First-principles data

[SCAN+rVV10] (100)-oriented Ca2LaIr surface (Pnma), film thickness 11.3 Å: work function φ = 3.0 eV
[vdW-DF3-opt1] AuBi2As, (11-20) surface slab, thickness: approx. 10 Å, indexing: ordered cell, substitution: Ni for outermost Au: work function φ = 4.5 eV
[r2SCAN] (101)-oriented Nb2Co2In surface (P4/mbm), film thickness 8.4 Å: work function φ = 3.9 eV
[AM05] (110)-oriented MgRuRhSi surface (F-43m), film thickness 8.4 Å: work function φ = 4.0 eV
[PBEsol] (11-20)-oriented La2Y3 surface (R-3m), film thickness 3.6 Å (remark: doubtful: the cells may differ in a second way, such as a distortion that only some of them made, so their differences needn't come from the stated change): work function φ = 2.8 eV
[r²SCAN+SOC] (10-10)-oriented Pt3Cu2 surface (P-3m1), film thickness 4.7 Å: work function φ = 5.2 eV
[r²SCAN+SOC] (11-20)-oriented Ti2Mo3 surface (R-3m), film thickness 6.6 Å: work function φ = 4.7 eV
[PBEsol] Mg2Sc3Pd4, (0001) surface slab, film thickness ~9 Å, plane indexed on the ordered lattice: work function φ = 2.8 eV
[PBEsol] (001)-oriented CoSb2-type iridium dinitride surface, film thickness 6.9 Å (remark: doubtful): work function φ = 4.6 eV
[HSE06] (101)-oriented Sc4AgZn surface (P4/mmm), film thickness 9.4 Å: work function φ = 3.1 eV
[r2SCAN] (10-10)-oriented Mg3Y3Rh2Zn surface (P-62m), film thickness 12.8 Å: work function φ = 3.1 eV
[r2SCAN] (11-20)-oriented Nb2WCN2 surface (P-6m2), film thickness 7.3 Å: work function φ = 4.3 eV
[PBEsol] VPt3S2Se6, substitutional Rh impurity at the Pt site (site 3 of 3) in a sheet, Rh doping level: 16.7%: work function φ = 5.2 eV
[r²SCAN+rVV10] (11-20)-oriented Ni3Ag3Sn2 surface (R-3m), film thickness 6.5 Å: work function φ = 4.7 eV
[HSEsol+SOC] MoRuGe (P-6m2), (11-20) surface, 6.3 Å film: work function φ = 4.7 eV
[HSE06] RhCo3Ni2 (P3m1), (11-20) surface, 3.8 Å film: work function φ = 4.5 eV